DFT results

* AuAgRb2H6(100) slab in I4/mmm, 5.8 Å slab: MS-PBEl CBM depth below vacuum 1.49 eV